diamond cubic Si (Fd-3m), Zn on Si's site next to interstitial Cu, charge 0, spin 1/2, about Cs symmetry, nucleus: Cu with 1 Zn at 2.32 Å and 7 Si at 2.52 to 2.89 Å, part of the defect, 2.53 Å from the atom with the most spin; r²SCAN on HSE06 geometries (remark: transition-metal guests' couplings missed their lab check; the orbital term is left out, and may be large); axial ⁶³Cu hyperfine coupling b (A∥ = a + 2b): -21.9 MHz
amorphous SiO2 with 4.1 OH/nm², reaction butanal → C4H8O* (in which the surface's O-Si bond parts), 1.45 nm² cell; rev-vdW-DF2//r²SCAN+rVV10 (remark: r2SCAN+rVV10 missed its lab check on barriers; one patch of a glass that a learned potential made; the slab has a lower form); activation barrier (from the adsorbed state): 1.86 eV; transition-state energy (relative to the separated reactants): 0.72 eV
dissociative electron capture by In(NCO) in the gas phase to form In⁻ and NCO; r²SCAN-D4//ωB97X-D3(BJ) (remark: not checked against measurements; an atom's spin-orbit lowering may be too small); thermochemical threshold energy at 0 K: 3.65 eV
gaseous Si(nPr), name: propylsilicon; binary-encounter-Bethe (BEB) theory on Hartree-Fock orbitals with an ωB97M-V threshold (remark: not checked against measurements); total electron-impact ionization cross section at 8 eV: 0.362 Å²; total electron-impact ionization cross section at 10 eV: 0.990 Å²; total electron-impact ionization cross section at 12 eV: 1.79 Å²; total electron-impact ionization cross section at 15 eV: 3.10 Å²; total electron-impact ionization cross section at 20 eV: 5.81 Å²; total electron-impact ionization cross section at 30 eV: 9.45 Å²
AsGa (#216), under a constant hydrostatic pressure of 8 GPa, in tension along [100], other stresses relaxed, stress and strain counted from the hydrostatic state; DFT (r2SCAN) (remark: past the first instability in r2SCAN); distance between the Ga-As neighbours that the load stretches most (at 27.5% tensile strain): 2.521 Å; distance between the Ga-As neighbours that the load stretches most (at 28.7% tensile strain): 2.528 Å; distance between the Ga-As neighbours that the load stretches most (at 30% tensile strain): 2.534 Å; distance between the Ga-As neighbours that the load stretches most (at 32.5% tensile strain): 2.541 Å
CH2CHCH2 + O → CH2CHCH + OH reaction with all species adsorbed on Rh(211); r²SCAN+rVV10//rev-vdW-DF2 (remark: the same calculation in rev-vdW-DF2 missed its lab check; the slab's lower magnetic state isn't used); activation barrier from the separately adsorbed reactants: 1.59 eV
the gas-phase dissociative ionization e⁻ + tBuOH → OtBu + H⁺ + 2 e⁻, parent molecule: tert-butanol; CCSD(T)//ωB97X-D3(BJ); thermochemical threshold energy at 0 K: 18.13 eV
aqueous [Ni(C3H5NO2S)(H2O)3], octahedral, triplet, ligand bound by 1 amine N, 1 carboxyl O and 1 thiol S; ligand, in any protonation state: L-cysteinate; B3LYP-D4/C-PCM with no outer waters; O-H bond length of the most positive H: 0.971 Å; zero-point energy: 426.8 kJ/mol; coordination number of Ni: 6